{"compound": "RuSi", "space_group": "Pm-3m", "system": "Ge substitutional on Si (Ge_Si)", "method": "PBEsol + defect scattering theory", "remark": "not checked against measurements", "residual resistivity per atomic percent in the dilute limit [μΩ cm per at.%]": 0.179}
{"compound": "single gas-phase pair of neutral Cu and Xe atoms", "system": "lowest-energy electronic solution found, vs. two non-interacting atoms", "method": "scalar-relativistic r2SCAN", "remark": "not checked against measurements", "E_int at R = 0.7 Å [eV]": 733.2, "E_int at R = 0.8 Å [eV]": 443.1, "E_int at R = 0.9 Å [eV]": 268.1, "E_int at R = 1 Å [eV]": 164.2, "E_int at R = 1.1 Å [eV]": 102.8, "E_int at R = 1.2 Å [eV]": 65.64}
{"compound": "gas-phase reaction MoOCl4 + SiF(OH)(OSiH3)2 → Mo(OSiF(OSiH3)2)(OH)Cl4", "system": "second reactant: a molecular model of a silanol beside a fluoride; surface modeled: silica", "method": "ωB97M-V//ωB97X-D3(BJ) (ωB97X-V for some structures)", "transmission coefficient κ (Eckart tunneling, highest TS, 100 °C)": 2.6, "transmission coefficient κ (Eckart tunneling, highest TS, 200 °C)": 1.8, "transmission coefficient κ (Eckart tunneling, highest TS, 300 °C)": 1.5, "transmission coefficient κ (Eckart tunneling, highest TS, 400 °C)": 1.3}
{"compound": "amorphous mixed oxide of indium, gallium and zinc in the atomic proportions 1:3:6", "system": "Zn atom (bonded to 4 O; 3.31 Å from the defect) at an O vacancy holding one H (charge +1; as H on metal; the missing O was bonded to 2 Ga and 2 Zn; nearest metals Ga at 1.9 Å, Zn at 2.1 Å, Zn at 2.5 Å, Ga at 3.0 Å and Zn at 3.1 Å)", "method": "DFT-r2SCAN", "remark": "not checked against measurements; a learned potential made the glass; without the cell's charged background, about 0.2 eV higher per unit of positive charge; with the core hole its sign may differ", "initial-state chemical shift of the Zn 1s binding energy from its mean in the defect-free film [eV]": -0.19, "change in the atom's initial-state Zn 1s binding energy on introducing the defect [eV]": -0.16}
{"compound": "single gas-phase pair of neutral In and Au atoms", "system": "lowest-energy electronic solution found, vs. two non-interacting atoms", "method": "scalar-relativistic LDA", "remark": "not checked against measurements", "E_int at R = 1.5 Å [eV]": 33.78, "E_int at R = 1.6 Å [eV]": 20.24, "E_int at R = 1.8 Å [eV]": 5.600, "E_int at R = 2 Å [eV]": -0.557, "E_int at R = 2.2 Å [eV]": -2.991, "E_int at R = 2.4 Å [eV]": -3.788}
{"compound": "amorphous SiO2 with 4.1 OH per nm²", "system": "reaction [CHO2]* + HfCl4 → Cl* + [CHO2]HfCl3 at a full inhibitor layer of HCOOH (bound by HCOOH + OH* → CHO2* + H2O; 4.1 per nm²), less one molecule per cell,, 1.45 nm² cell, gas at 10 Pa", "method": "transition-state theory on rev-vdW-DF2//r2SCAN+rVV10", "remark": "not checked against measurements; an unconfirmed saddle; one patch of a glass that a learned potential made; the slab has a lower form; with estimated vibrations", "log10(k/s⁻¹) from the adsorbed state at 250 °C": 5.5}
{"compound": "MgO(100), initially unterminated, after 0.7 O/nm² were exchanged for 2 F each", "system": "A = 1.41 nm² per surface cell", "method": "r2SCAN+rVV10", "mean net atomic charge (Bader) of added F with 2 Mg neighbours [e]": -0.91, "mean bonded F-Mg interatomic distance, added F attached to 2 Mg [Å]": 2.042}
{"compound": "gaseous Mo(MeCp)(CO)(NO)⁻", "system": "doublet, anion of: carbonyl(methylcyclopentadienyl)(nitrosyl)molybdenum", "method": "ωB97X-D3(BJ)", "ZPVE [eV]": 3.468}
{"compound": "Σ77 (645)[11-2] symmetric tilt grain boundary in fcc Al", "method": "RPBE", "remark": "the same calculation in r2SCAN missed its lab check", "grain boundary formation energy [J/m2]": 0.438}
{"compound": "In-Zn-O in the amorphous phase (In:Zn at. ratio 2:1)", "system": "O atom (bonded to 2 In and 2 Zn; 3.36 Å from the defect) at an O vacancy holding one H (charge +1; as H on metal; the missing O was bonded to 3 In and 1 Zn; nearest metals Zn at 1.8 Å, In at 2.1 Å, In at 2.3 Å, In at 2.6 Å and In at 3.4 Å)", "method": "HSE06 on r2SCAN geometries", "remark": "such values missed their lab check; a learned potential made the glass", "electric quadrupole coupling constant C_Q of the O-17 nucleus [MHz]": 2.30}
{"compound": "reaction dmap* + N2H4* → Hdmap* + NH2NH* on Ni(111)", "system": "Hdmap: 1-dimethylamino-2-propanol, dmap: 1-dimethylamino-2-propoxide", "method": "harmonic transition-state theory on RPBE//rev-vdW-DF2", "remark": "the saddle is only one stage's, and another may be higher; DFT didn't follow the whole path", "log10(kf/s⁻¹) at 200 °C, per site at unit coverages": 6.6, "log10(kf/s⁻¹) at 300 °C, per site at unit coverages": 7.8, "log10(kf/s⁻¹) at 400 °C, per site at unit coverages": 8.5, "log10(k_rev/s⁻¹) at 300 °C, per site at unit coverages": 7.3}
{"compound": "baddeleyite-type HfO2", "system": "C–H complex (C_O–H_i), 3-fold Hf-coordinated O site, mean distance 2.08 Å, total magnetic moment 1 μB for q = +2 and 0 μB for q = +1", "method": "HISS", "remark": "it has rearranged away from the named sites; one charge is never the lowest (negative U); such barriers missed their lab check, and real ones can be far lower", "Eb,n (classical, CC diagram, q = +2 before capture) [eV]": 1.37, "activation barrier for capture of an electron at charge +2, Marcus model [eV]": 1.09}
{"compound": "Si", "space_group": "Fd-3m", "system": "interstitial Si at the Lomer edge dislocation, Burgers vector 1/2⟨110⟩, line along ⟨110⟩, glide plane (001), core structure: 5/7 ring, one defect per 15.4 Å of line", "method": "HSE06 on r2SCAN geometries", "remark": "not checked against measurements; the crystal between the cell's cores is strongly sheared", "most stable charge state at the dislocation core with the Fermi level at mid-gap [e]": 0.00, "equilibrium charge state q in the bulk for EF = E_VBM + Eg/2 [e]": 2, "(0/-1) transition level above the bulk valence band maximum for the defect at the dislocation core [eV]": 0.67, "Fermi level above the bulk VBM at which the defect in the bulk changes between charge states +2 and +1 [eV]": 0.70, "Fermi level above the bulk VBM at which the defect in the bulk changes between charge states +1 and 0 [eV]": 0.76, "Fermi level above the bulk VBM at which the defect in the bulk changes between charge states 0 and -1 [eV]": 0.96}
{"compound": "AlSb", "system": "W substitutional on Al (W_Al)", "method": "DFT-HSE06", "zero-phonon transition energy for electron capture by the q = +1 defect [eV]": 0.99}
{"compound": "Rh7B3", "space_group": "P6_3mc", "system": "r2SCAN lattice parameters and atomic positions", "method": "r2SCAN + spin-orbit coupling", "product of bulk resistivity and electron mean free path for current along a, with constant mean free path [×10⁻¹⁶ Ω m²]": 14.7, "ρ₀λ product along c (constant mean free path approximation) [×10⁻¹⁶ Ω m²]": 18.4, "ρλ product (constant mean free path, from the direction-averaged conductivity) [×10⁻¹⁶ Ω m²]": 15.8}
{"compound": "amorphous mixed oxide of indium, gallium and zinc in the atomic proportions 3:1:2", "system": "O atom (bonded to 1 Ga and 2 Zn; 2.77 Å from the defect) at an O vacancy holding one H (charge +1; as H on metal; the missing O was bonded to 2 In and 2 Zn; nearest metals Zn at 1.9 Å, In at 2.1 Å, In at 2.9 Å, Zn at 3.1 Å and Ga at 3.1 Å)", "method": "DFT-r2SCAN", "remark": "not checked against measurements; a learned potential made the glass; without the cell's charged background, about 0.2 eV higher per unit of positive charge; with the core hole its sign may differ", "initial-state chemical shift of the O 1s binding energy from its mean in the defect-free film [eV]": 0.30, "change in the atom's initial-state O 1s binding energy on introducing the defect [eV]": -0.04}